{"formula": "gaseous InMe(NEtMe)⁻", "case": "singlet, anion of: (ethylmethylamido)(methyl)indium", "xc": "ωB97X-D3(BJ)", "net atomic charge of indium in the Hirshfeld scheme [e]": -0.09, "Hirshfeld partial charge on the methyl (Me) ligand [e]": -0.40, "NMeEt ligand charge (Hirshfeld) [e]": -0.51}
{"formula": "hydrogenated amorphous silicon carbonitride (a-SiCN:H, 39 at.% H, Si₃₆N₂₂C₂₈H₅₄ cell)", "case": "reaction Si-H + CH3OH → Si-OCH3 + H2 of one molecule with one Si-H bond, at one 1.49 Å bond picked as typical, with the attacked Si bonded to 2 H and 2 C, and the leaving H to 1 Si, before the molecule comes", "xc": "r²SCAN+rVV10", "remark": "the glass is a bond-switching model", "net atomic charge on the attacked Si (Bader) [e]": 2.70, "leaving H Bader charge [e]": -0.67}
{"formula": "monoclinic hafnium(IV) oxide", "case": "substitutional Rh on the Hf site (RhHf), net magnetization 1 μB (q = 0), 0 μB (q = -1)", "xc": "HISS", "remark": "this method missed its lab check", "charge-state transition level (0/-) referenced to the VBM [eV]": 2.13, "charge-state transition level (0/-) under the CBM [eV]": 4.44}
{"formula": "dissociative electron attachment to gas-phase RuO₂(OH)₂ yielding RuO(OH)₂⁻ + O", "xc": "ωB97M-V//ωB97X-D3(BJ)", "remark": "not checked against measurements; unsure, as CCSD(T) disagrees", "thermodynamic threshold energy at 0 K [eV]": 1.65}
{"formula": "Yb-doped polar orthorhombic Hf₀.₅Zr₀.₅O₂ (Pca2₁) with Yb on 6.25% of cation sites and charge-compensating vacancies on 1.56% of O sites", "case": "no applied stress, random alloy modelled by one Hf₁₅Zr₁₅Yb₂O₆₃ SQS, single-domain, axis convention: 1 the longest axis, 3 parallel to P on the fluorite-referenced branch", "xc": "DFT (r2SCAN)", "remark": "not checked against measurements", "piezoelectric coefficient e33 [C m⁻²]": -1.20, "piezoelectric coefficient e31 [C m⁻²]": -1.50, "piezoelectric coefficient e32 [C m⁻²]": -1.51, "piezoelectric coefficient e15 [C m⁻²]": -0.23, "piezoelectric coefficient e24 [C m⁻²]": 0.65}
{"formula": "bare W(110)", "case": "inhibitor layer of acetic acid (bound by AcOH → C2H3O2* + ½ H2), 1.48 nm² cell", "xc": "r²SCAN+rVV10", "remark": "this method missed its lab check on layers' densities and losses", "maximum coverage before sites run out or added molecules gain over 1.6 eV less than the first [molecules per nm²]": 7.4}
{"formula": "polar orthorhombic HfO₂ (space group 29) with a cation-site Si fraction of 6.25%", "case": "-1% biaxially strained (111) film, disorder represented by a single Hf₃₀Si₂O₆₄ SQS, concerted polarization flip along the tetragonal pathway", "xc": "r²SCAN+rVV10", "remark": "this method missed its lab check; the tetragonal structure is distorted; real films switch at far lower fields", "intrinsic coercive field from max. dE/dP along the path, forward switching [MV/cm]": 11.0, "Ec,int from the path's maximum slope, backward direction [MV/cm]": 10.8}
{"formula": "the gas-phase dissociative ionization e⁻ + TaCl3(OMe) → TaCl2(OMe)⁺ + Cl + 2 e⁻", "xc": "r²SCAN-D4//ωB97X-D3(BJ)", "remark": "not checked against measurements", "thermodynamic threshold energy at 0 K [eV]": 11.18}
{"formula": "AlIr", "sg": "Pm-3m", "case": "F hopping between interstitial positions, p(F₂) = 1 bar, dilute-solution approximation, compound formation neglected", "xc": "RPBE + harmonic transition-state theory on rescaled r²SCAN geometries and vibrations", "remark": "not checked against measurements; the real crystal is probably full of vacancies, unlike this ideal one", "common logarithm of the permeability coefficient in atoms per metre per second at 100 °C": -15.4, "common logarithm of the permeability coefficient in atoms per metre per second at 400 °C": -0.5, "common logarithm of the permeability coefficient in atoms per metre per second at 800 °C": 6.5}
{"formula": "isolated neutral Mn–Mo atom pair", "case": "lowest-energy electronic solution found, vs. two non-interacting atoms", "xc": "scalar-relativistic ωB97M-V", "remark": "not checked against measurements", "interatomic potential at 0.6 Å [eV]": 961.8, "interatomic potential at 0.7 Å [eV]": 526.6, "interatomic potential at 0.8 Å [eV]": 290.1, "interatomic potential at 0.9 Å [eV]": 164.7, "interatomic potential at 1 Å [eV]": 95.52, "interatomic potential at 1.1 Å [eV]": 55.70}
{"formula": "the 180° domain wall on (31-40) in wurtzite GaN", "case": "an IDB* with a kink every 3½ cells, whose step moves those kinks, at -1% biaxial strain across the polar axis", "xc": "r²SCAN+rVV10", "remark": "not checked against measurements; small changes of the gap are unreliable", "calculated electronic band gap (of a single domain, on the supercell's k-mesh) [eV]": 2.41, "calculated electronic band gap (with the walls, on the supercell's k-mesh) [eV]": 2.47, "VBM shift relative to a single domain [eV]": -0.02, "CBM shift with respect to the single domain [eV]": 0.04}
{"formula": "removal of one neutral bromine atom from gaseous SOBr₂⁻ to leave SOBr⁻", "xc": "ωB97M-V//ωB97X-D3(BJ)", "remark": "not checked against measurements; a ground state's spin is unsure", "energy change on dissociation at 0 K [eV]": 2.15}
{"formula": "amorphous SiO2 with 4.1 OH per nm²", "case": "reaction [C2H2N3]* + Ru(tmm)(CO)3 → [C2H2N3]Ru(tmm)(CO)2* + CO (Ru(tmm)(CO)3 = tricarbonyl(trimethylenemethane)ruthenium) at a full inhibitor layer of 1,2,4-triazole (bound by triazole + OH* → C2H2N3* + H2O; 3.4 per nm²), less one molecule per cell,, 1.45 nm² cell, gas at 10 Pa", "xc": "transition-state theory on rev-vdW-DF2//r²SCAN+rVV10", "remark": "not checked against measurements; from a constrained structure, not a true saddle; one patch of a glass that a learned potential made; the slab has a lower form; with estimated vibrations", "log10(net TOF / s⁻¹) at 150 °C, without competing reactions": -17.3, "log10(net TOF / s⁻¹) at 250 °C, without competing reactions": -14.1, "log10(net TOF / s⁻¹) at 350 °C, without competing reactions": -12.0}
{"formula": "elemental rhodium", "sg": "Fm-3m", "case": "free-standing (100) nanofilm (thickness 1.33 nm), 7 ML thick", "xc": "PBEsol on rescaled r²SCAN geometries", "remark": "this method missed its lab check on elements' work functions", "workfunction ϕ [eV]": 5.20}
{"formula": "product complex of the vapor-phase ligand redistribution MoCl₅ + AlH(CH₃)₂ → MoHCl₄ + Al(CH₃)₂Cl", "case": "spin-1/2 state", "xc": "PBE0-D3(BJ)//ωB97X-D3(BJ)", "remark": "not checked against measurements", "enthalpy relative to the separated reactants at 298 K [kJ mol⁻¹]": -196.2}
{"formula": "CH₃C adsorbed on Ru(10-15)", "case": "1.35 nm² of surface per periodic cell", "xc": "rev-vdW-DF2", "Φ(θ = 5.9 nm⁻²) [eV]": 3.73, "average QTAIM (Bader) charge per adsorbate at 5.9 nm⁻² [e]": -0.46, "Φ(θ = 7.4 nm⁻²) [eV]": 3.60, "average QTAIM (Bader) charge per adsorbate at 7.4 nm⁻² [e]": -0.45, "Φ(θ = 8.9 nm⁻²) [eV]": 3.38, "average QTAIM (Bader) charge per adsorbate at 8.9 nm⁻² [e]": -0.44}
{"formula": "gas-phase reaction Zn(C2H5)(hfac) → Zn(C2H5) + hfac", "case": "hfac: hexafluoroacetylacetonate", "xc": "r²SCAN+rVV10//PBE0-D3(BJ)", "remark": "not checked against measurements", "molar reaction enthalpy at 298 K [kJ mol⁻¹]": 424.4}
{"formula": "gas-phase reaction CH3CH2SH + Si(NH2)4 → NH3 + Si(NH2)3(SCH2CH3)", "case": "second reactant: a molecular model of an amino group; surface modeled: silicon nitride", "xc": "ωB97M-V//ωB97X-D3(BJ)", "remark": "not checked against measurements", "ΔH of reaction at 298 K [kJ mol⁻¹]": 9.4, "ΔG of reaction at 100 °C and 1 bar [kJ mol⁻¹]": 13.7, "ΔG of reaction at 200 °C and 1 bar [kJ mol⁻¹]": 15.6, "ΔG of reaction at 300 °C and 1 bar [kJ mol⁻¹]": 17.7, "ΔG of reaction at 400 °C and 1 bar [kJ mol⁻¹]": 19.9}
{"formula": "amorphous phase of InGaZnO₄ (3 K/ps quench)", "case": "O atom (bonded to 3 In and 1 Zn at 1.95 to 2.45 Å), sample 2, generated by quenching, no defect introduced", "xc": "HSE06 on r²SCAN geometries", "remark": "such values missed their lab check; a learned potential made the glass", "nuclear quadrupole coupling constant C_Q of ¹⁷O [MHz]": -2.75}
{"formula": "gallium(III) antimonide-I", "case": "H at an interstitial site (Hᵢ), chemical potentials referenced to the elemental phases", "xc": "hybrid DFT (HSE06)", "remark": "an unsure finite-size correction; not checked against measurements", "midgap formation energy [eV]": 1.47, "defect charge state q (EF at midgap) [e]": 1, "defect formation energy at the valence band maximum (q = +1) [eV]": 1.03, "defect formation energy at the valence band maximum (q = -1) [eV]": 1.92}
{"formula": "hydrogen-terminated Si(111) surface", "case": "reaction GeH2(g) + H* → GeH3* (insertion in a surface bond) at a surface Si atom, calculated in a cell of 1.15 square nanometers", "xc": "r²SCAN+rVV10", "ΔZPE‡ relative to the adsorbed pre-reaction complex [eV]": -0.05, "ZPE contribution to the barrier height measured from the separated reactants [eV]": 0.05, "ZPE correction to E_ads (before reaction) [eV]": 0.10, "zero-point correction to the reaction energy (from the separated reactants to the product) [eV]": 0.13}
{"formula": "gaseous AuCl(CO)⁻", "case": "doublet, anion of: carbonylchlorogold", "xc": "ωB97X-D3(BJ)", "zero-point energy [eV]": 0.192}
{"formula": "the gas-phase dissociative ionization e⁻ + SbH2(iPr) → SbH2 + iPr⁺ + 2 e⁻", "xc": "ωB97M-V//ωB97X-D3(BJ)", "remark": "not checked against measurements", "thermodynamic threshold energy at 0 K [eV]": 9.34}
{"formula": "unsupported 6-cation-layer (001) slab cleaved from ferroelectric o-Hf₀.₅Zr₀.₅O₂ (Pca21)", "case": "polar c axis, alternating Hf/Zr planes, F⁻ and H⁺ added to the positive and negative faces respectively, 1 of each per 26 Å² surface cell", "xc": "r²SCAN+rVV10", "remark": "not checked against measurements; rough, as the bare film leaves this phase", "reaction energy relative to the bare film per pair of charges added to the surfaces, with uptake of HF (negative if favorable) [eV]": -1.738}
{"formula": "TaAs", "sg": "I41md", "case": "free-standing 1.64 nm diameter [100] nanowire, 42 atoms per repeat, as Ta21As21", "xc": "PBEsol on rescaled r²SCAN geometries", "remark": "this method missed its lab check on elements' work functions; partly reconstructed from the ideal cut", "workfunction ϕ [eV]": 4.02}
{"formula": "amorphous In-Zn oxide (In:Zn = 1:3)", "case": "O atom (bonded to 4 Zn; 3.34 Å from the defect) (the higher in coupling of 2 such) at an O vacancy (charge 0; the missing O was bonded to 1 In and 3 Zn; nearest metals Zn at 1.7 Å, Zn at 1.8 Å, In at 2.0 Å, Zn at 2.4 Å and In at 3.3 Å)", "xc": "HSE06 on r²SCAN geometries", "remark": "such values missed their lab check; a learned potential made the glass", "nuclear quadrupole coupling constant C_Q of ¹⁷O [MHz]": 2.27}
{"formula": "Pt(111) (clean surface)", "case": "reaction SiMe2(NMe2)2 → C6H17N2Si* + H* (by C-H scission; SiMe2(NMe2)2 = bis(dimethylamino)dimethylsilane), A = 1.07 nm², P = 10 Pa", "xc": "transition-state theory on r²SCAN+rVV10", "remark": "this method missed its lab check on sticking probabilities; assumes that the H is carried off; its electronic state is in doubt", "log10(net TOF / s⁻¹) at 150 °C, without competing reactions": 4.3, "log10(net TOF / s⁻¹) at 250 °C, without competing reactions": 4.3, "log10(net TOF / s⁻¹) at 350 °C, without competing reactions": 4.2, "log10(net TOF / s⁻¹) at 450 °C, without competing reactions": 4.2}
{"formula": "wurtzite Al0.67Sc0.33N with La on 16.7% of the cation sites", "case": "(0001) film at +2% biaxial strain, one quasi-random Al24Sc16La8N48 cell", "xc": "DFT (LDA)", "remark": "not checked against measurements", "static dielectric constant perpendicular to c at fixed strain": 14.01, "low-frequency dielectric constant for E ∥ c, clamped cell": 18.73}
{"formula": "monoclinic gallium sesquioxide", "case": "substitutional C on the O site (CO), three-coordinate oxygen site bonded to two tetrahedral gallium atoms, charge-neutral, carbon displaced from the site on relaxation, 1 × 10²⁰ defects per cm³, orientationally averaged", "xc": "HSE06 (partly with r²SCAN force constants) + T-matrix and Boltzmann transport", "remark": "the same calculation in r2SCAN missed its lab check", "lattice thermal conductivity κL at 300 K in the mass-only approximation for defect scattering [W m-1 K-1]": 16.2, "lattice thermal conductivity κL at 300 K including only the force-constant perturbation of the defect [W m-1 K-1]": 14.6}
{"formula": "amorphous InGaZnO_x (In/Ga/Zn molar ratio 3/1/2)", "case": "O vacancy (charge +1; the missing O was bonded to 2 In, 1 Ga and 1 Zn; nearest metals In at 1.7 Å, In at 1.9 Å, Ga at 2.2 Å, Zn at 3.0 Å and Ga at 3.4 Å)", "xc": "HSE06 on r²SCAN geometries", "remark": "not checked against measurements; a learned potential made the glass; it may ionize in a larger cell; this form is never the stable one in HSE06", "In, Ga and H hyperfine-induced ESR width (SD of the full spectrum about its centre) [mT]": 355.2, "standard deviation of the full EPR spectrum due to In, Ga and H hyperfine splittings excluding the largest-contributing nucleus [mT]": 104.5, "unpaired-spin participation ratio relative to the cell size (about 170 atoms)": 0.046}
{"formula": "wurtzite ZnO", "sg": "P63mc", "case": "Au on Zn's site, charge -1, Au relaxed off the site, no free-carrier scattering, 1e20 defects/cm³, averaged over directions", "xc": "HSE06 (partly with r²SCAN force constants) + T-matrix and Boltzmann transport", "remark": "the same calculation in r2SCAN missed its lab check on dopants that give free carriers", "lattice thermal conductivity κL at 300 K in the mass-only approximation for defect scattering [W m-1 K-1]": 33.2}
{"formula": "amorphous InGaZnO_x (In/Ga/Zn molar ratio 1/3/2)", "case": "Ga atom (bonded to 4 O at 1.79 to 1.91 Å), sample 1, generated by quenching, no defect introduced", "xc": "HSE06 on r²SCAN geometries", "remark": "such values missed their lab check; a learned potential made the glass", "quadrupole interaction constant C_Q of the ⁷¹Ga nucleus [MHz]": 17.4}